Sc2ZrN3 (Immm) | DFT-r2SCAN | net spin moment: 0.00 μB/atom